With HSE06 hybrid DFT, we obtain for MnP-type ZrTe (space group #62) (r2SCAN-relaxed structure, b < c < a) a mean Fermi velocity of 3.65 ×10⁵ m/s.

With r2SCAN+rVV10, we obtain for the 180° domain wall on (010) in polar orthorhombic (Pca21) Hf0.5Zr0.5O2 (with the tetragonal pattern reversed and the polar layers in register, which is locally Pbca, cations ordered in planes that alternate along c, at -3% biaxial strain across the polar axis) (remark: not checked against measurements) a computed band gap (of a single domain, on the supercell's k-mesh) of 4.49 eV, a computed band gap (with the walls, on the supercell's k-mesh) of 4.48 eV, a valence band edge relative to a single domain's of -0.02 eV and a conduction band edge relative to a single domain's of -0.03 eV.

With HISS, we obtain for substitutional Re on the Hf site in baddeleyite-type HfO2 (net magnetization 1 μB (q = +2), 2 μB (q = +1)) (remark: such barriers missed their lab check, and real ones can be far lower) a classical capture barrier from the configuration-coordinate curves (electron capture at charge +2) of 2.50 eV.

With r2SCAN+rVV10, we obtain for GaMe3 adsorbed on Si(100)-(2×1), with one Cl on each dimer atom (molecularly adsorbed at 0.85 per nm²) (remark: not checked against measurements; at best metastable, as a reacted form is lower in r2SCAN+rVV10) an adsorption energy (negative if bound) of -0.37 eV.

Calculations on the reaction Mo(NMe2)4 → Mo(NMe2)3* + NMe2* (Mo(NMe2)4 = tetrakis(dimethylamido)molybdenum) at a full inhibitor layer of bis(dimethylamino)dimethylsilane (bound by SiMe2(NMe2)2 → SiC4H12N* + C2H6N*; 1.3 per nm²), less one molecule per cell, on clean tungsten (110) surface (A = 1.48 nm² per cell) with optB88-vdW//r2SCAN+rVV10 (remark: not checked against measurements; the inhibitors move aside, over an unknown barrier) yield a transition-state energy (relative to the separated reactants) of -2.44 eV, an activation barrier (from the adsorbed state) of 0.26 eV, a shift of the transition-state energy by the inhibitor (inhibited less uninhibited surface, each at its best site) of 1.73 eV and a reaction energy (from the separated reactants to the adsorbed products) of -3.05 eV.

With r2SCAN meta-GGA, we obtain for a Zn atom (neighbours O at 1.84, 1.88 and 1.90 Å; nearest metal Zn at 2.79 Å; 2.88 Å from the defect) at interstitial H (charge +1; as a hydroxyl; nearest metals Zn at 2.3 Å, Ga at 2.5 Å, Zn at 2.5 Å, In at 2.6 Å and Zn at 2.9 Å) in amorphous indium gallium zinc oxide with an atomic ratio of In:Ga:Zn = 1:1:4 (remark: not checked against measurements; a learned potential made the glass; includes a lasting rearrangement of the glass; without the cell's charged background, about 0.2 eV higher per unit of positive charge; with the core hole its sign may differ) an initial-state Zn 1s binding-energy shift (relative to its element's mean in the defect-free film) of 0.93 eV and an initial-state Zn 1s binding-energy shift (relative to the same atom without the defect) of 0.94 eV.

Calculations on a Ge self-interstitial in zinc blende Si0.5Ge0.5 (an ordered alloy, charge +2, atom: Si with 5 Ge at 2.40 to 2.53 Å, 2.5 Å from the defect) with r2SCAN ΔSCF (remark: such values missed their lab check; one k-point can split like atoms by about 0.3 eV; the frozen core may make Si's shifts 10 to 20% too large) yield an initial-state part of the Si 2p shift (relative to the perfect crystal) of 0.91 eV.

Calculations on the gas-phase reaction Zn(iPr-amd)(C2H5) → Zn(iPr-amd) + C2H5 (iPr-amd: N,N'-diisopropylacetamidinate) with a collision-limit estimate on ωB97M-V//PBE0-D3(BJ) with Lindemann falloff (remark: not checked against measurements) yield a log10 of an upper bound on the rate constant in s⁻¹ (300 °C, in 100 Pa of N2) of -6.2.

Calculations on a neutral Rh atom interacting with a neutral I atom in vacuum (lowest state found, impact parameter b = 0, vs. Ecm) with scalar-relativistic r2SCAN (remark: not checked against measurements) yield a distance of closest approach (at 1000 eV) of 0.717 Å and a distance of closest approach (at 3000 eV) of 0.518 Å.

With r2SCAN ΔSCF on r2SCAN+rVV10 geometries, we obtain for a surface Cu atom (bonded to 9 Cu, and to Ga of the adsorbate; level with the adsorbate-free surface's top heavy atom; one of 3 alike) beside intact adsorbed GaMe on bare Cu(111) (coverage 1.14 per nm²) (remark: its lab check passed, but had no case like this) a core-level Cu 2p3/2 binding energy (from the Fermi level, calibrated to one measured line) of 932.90 eV, a core-level Cu 2p3/2 binding-energy shift (relative to the substrate's own line) of 0.10 eV, an initial-state part of the Cu 2p3/2 shift (relative to the substrate's own line) of 0.13 eV and a final-state (screening) part of the Cu 2p3/2 shift (relative to the substrate's own line) of -0.03 eV.

Calculations on the gas-phase ligand exchange SiH3N(CH3)2 + SiH3N(CH3)2 → SiH2(N(CH3)2)2 + SiH4 with PBE0-D3(BJ)//ωB97X-D3(BJ) (remark: not checked against measurements) yield an activation enthalpy at 298 K (from separated reactants, singlet path) of 58.3 kJ/mol.

Calculations on a neutral Ge atom interacting with a neutral Cd atom in vacuum (lowest-energy electronic solution found, vs. two non-interacting atoms) with scalar-relativistic LDA (remark: not checked against measurements; the basis may hold a barely bound electron too tightly) yield an interaction energy (0.35 Å apart) of 6310.1 eV.

Calculations on the reaction MoCl5 → MoCl4* + Cl* at a full inhibitor layer of trimethoxy(propyl)silane (bound by Si(nPr)(OMe)3 + H* → SiC5H13O2* + CH4O; 2.0 per nm²) on amorphous TiO2 with 4.1 OH/nm² (at a gas pressure of 10 Pa, in a 1.46 nm² simulation cell) with transition-state theory on HSE06-D3(BJ)//r2SCAN+rVV10 (remark: not checked against measurements; from a constrained structure, not a true saddle; one patch of a glass that a learned potential made; the product can fall back, so it assumes a further step that takes 1 s; the true top may be higher; with estimated vibrations) yield a log10 of the net rate per site in s⁻¹, ignoring competing reactions (250 °C) of 3.6, a log10 of the net rate per site in s⁻¹, ignoring competing reactions (400 °C) of -0.2 and a log10 of the net rate per site in s⁻¹, ignoring competing reactions (550 °C) of -2.7.

With scalar-relativistic r2SCAN, we obtain for a neutral V atom interacting with a neutral Os atom in vacuum (lowest electronic state found, positive when Os carries the partial positive charge) a dipole moment (0.7 Å apart) of -2.69 D, a dipole moment (0.8 Å apart) of -2.40 D, a dipole moment (0.9 Å apart) of -2.50 D, a dipole moment (1 Å apart) of -2.74 D, a dipole moment (1.1 Å apart) of -2.87 D and a dipole moment (1.2 Å apart) of -2.79 D.

With ωB97M-V/SMD//B3LYP-D4, we obtain for the first transition state in the aqueous cleavage of the Si-N bond of SiF3-NHSi(OH)3 (a cluster model of silicon nitride) by HF with H3O⁺ (3 further explicit waters, etchant at 1 mol/L, its parts already together, associative path; at this point: Si-F forms and H transfer) a Si-N Wiberg bond order (bond to the leaving group) of 0.81, an intrinsic atomic orbital charge on the central Si of 2.04 e, an intrinsic atomic orbital charge on the leaving N of -1.22 e and a Si-F Wiberg bond order (forming bond) of 0.17.

Calculations on gaseous AsN (name: arsenic mononitride) with PBE0-D3(BJ)//ωB97X-D3(BJ) (remark: not checked against measurements) yield a vertical electron affinity of 0.44 eV, an adiabatic electron affinity of 0.59 eV and an anion vertical detachment energy of 0.68 eV.